PBEsol predicts that Cd₆S₅Se in R3m has an elastic constant C13 of 42.83 GPa, an elastic constant C33 of 93.65 GPa, an elastic constant C44 of 14.65 GPa, a Poisson's ratio (Voigt–Reuss–Hill average) of 0.369, an isotropic aggregate VP of 4.055 km s⁻¹ and a polycrystalline transverse sound velocity of 1.850 km s⁻¹. MGGAC predicts that Ag2InGaF6 in C2/m has a calculated minimum direct band gap of 0.748 eV.